DFT results

HSE06 (partly with r²SCAN force constants) + T-matrix and Boltzmann transport predicts that Fe in an interstitial position in AlN (charge state +2, free-carrier scattering neglected, defect concentration 1 × 10²⁰ cm⁻³, directionally averaged) (remark: the same calculation in r2SCAN missed its lab check on dopants that give free carriers; the defect's scattering is probably a little low) has a lattice thermal conductivity at 300 K with a boundary scattering length of 20 nm of 27.7 W/(m·K), a lattice thermal conductivity at 300 K with a boundary scattering length of 100 nm of 58.2 W/(m·K) and a lattice thermal conductivity at 300 K with a boundary scattering length of 1000 nm of 104 W/(m·K).
HSE06 on r²SCAN geometries predicts that an O atom (bonded to 1 In, 1 Ga and 1 Zn; 3.68 Å from the defect) at an O vacancy (charge 0; the missing O was bonded to 1 In, 1 Ga and 1 Zn; nearest metals In at 1.7 Å, Zn at 2.0 Å, Ga at 2.1 Å, Zn at 2.8 Å and Ga at 3.1 Å) in a-InGaZnO₄ obtained at a quenching rate of 3 K ps⁻¹ (remark: such values missed their lab check; a learned potential made the glass; it may ionize in a larger cell) has a ¹⁷O C_Q of 3.37 MHz.
optB88-vdW//rev-vdW-DF2 gives the reaction RuO(dmbd)* → Ru(dmbd)* + O* on Ru(10-15) (dmbd: 2,3-dimethylbutadiene) (remark: the same calculation in rev-vdW-DF2 missed its lab check; the barrier may be too low, as DFT didn't follow the whole path) a transition-state energy relative to the adsorbed reactant of 0.36 eV.
rev-vdW-DF2 on r²SCAN+rVV10 geometries predicts that the reaction Si-C + H2 → Si-H + H-C of one molecule with one Si-C bond in amorphous silicon oxycarbide with 9% C and no H (modelled as Si42C10O64) (at one 1.98 Å bond picked for a low transition state and for a low product, with the attacked Si bonded to 3 O and 1 C, and the leaving C to 4 Si at angles of 108°, 108° and 120° to the bond) (remark: the same calculation in r2SCAN+rVV10 missed its lab check on reaction energies; the glass is a bond-switching model) has an energy of the product minus that of the free molecule plus the empty glass of -1.04 eV.
PBEsol on rescaled r²SCAN geometries gives a free-standing 1.1 nm thick (100) film of CoSi (P213) (20 atomic layers, both faces Co/Si-terminated and cut 0.87 Å above the next Co/Si layer, with 5.2 H atoms/nm² adsorbed in an ordered layer on the top face) (remark: this method missed its lab check on elements' work functions) an average work function of the top and bottom surfaces of 4.69 eV.
rev-vdW-DF2 gives Mg substituting for one Ir atom at a depth of 1.8 Å in Ir(100) (remark: this method missed its lab check on pure metals; the real surface reconstructs, unlike this one) a substitutional energy of Mg at the Ir site (μ_Mg and μ_Ir from the pure solids) of -0.63 eV and an impurity segregation energy, E(this site) − E(same site type 3.8 Å deep) of -0.08 eV.
PBE0-D3(BJ)//ωB97X-D3(BJ) gives the gas-phase dissociative ionization e⁻ + SnMeF → SnF⁺ + CH3 + 2 e⁻ (remark: not checked against measurements) a thermodynamic energy threshold E_thr at 0 K of 9.65 eV.
PBEsol gives the amorphous phase of HfSi₂ (structure obtained by quenching the liquid) (remark: a learned potential made the glass) a ρ of 7.90 g/cm³ and a volume change from the Cmcm crystal with as many atoms (uncertain by 0.5 points or more) of 3.5 %.
transition-state theory on HSE06-D3(BJ)//r²SCAN+rVV10 (no better than guessing on published processes) gives the initial uptake of MoCl5 with no inhibitor on amorphous Si3N4 with 4.3 NH2 and 4.3 NH per nm² versus amorphous SiO2 with 4.1 OH per nm² (precursor at 10 Pa) (remark: r2SCAN+rVV10 missed its lab check on sticking probabilities; first steps on ideal surfaces, not a film's selectivity; one patch of a glass that a learned potential made; the slab has a lower form; this approach missed its lab check on selectivity; uptake on Si3N4 may be too high; uptake on SiO2 may be too low) a log10 of the uptake selectivity for Si₃N₄ over SiO₂ (ratio of rates) at 250 °C of 0.3, a log10 of the uptake selectivity for Si₃N₄ over SiO₂ (ratio of rates) at 400 °C of 1.1 and a log10 of the uptake selectivity for Si₃N₄ over SiO₂ (ratio of rates) at 550 °C of 1.6.
RPA on r²SCAN's orbitals gives an added lithium atom in amorphous SiO₂ of normal density made by bond switching (charge q = +1, average of all cells) (remark: not checked against measurements; the glass is a bond-switching model; from 1 of 2 cells) a correction to the r2SCAN migration barrier, 10 Å from the minimum-energy site of 0.03 eV.
r²SCAN ΔSCF predicts that the N–In complex (N_Si–In_Si) in Si (charge 0, atom: Si with 1 N at 1.91 Å and 3 Si at 2.38 to 2.43 Å, 1.9 Å from the defect) (remark: such values missed their lab check; one k-point can split like atoms by about 0.3 eV; the frozen core may make Si's shifts 10 to 20% too large) has a Si 2p BE shift vs. pristine crystal of 1.13 eV, an initial-state component of the silicon 2p XPS chemical shift, referenced to the defect-free host of 1.10 eV and a final-state term of the Si 2p CLS (referenced to the defect-free bulk) of 0.03 eV.
scalar-relativistic PBE0 gives a two-atom system of uncharged Hf and Ta in free space (state: lowest found, energy reference: free atoms) (remark: not checked against measurements; lacks spin-orbit coupling, which matters here) an interaction energy at a separation of 1.1 Å of 153.9 eV, an interaction energy at a separation of 1.2 Å of 93.91 eV, an interaction energy at a separation of 1.3 Å of 57.25 eV, an interaction energy at a separation of 1.4 Å of 34.10 eV, an interaction energy at a separation of 1.5 Å of 19.68 eV and an interaction energy at a separation of 1.6 Å of 10.83 eV.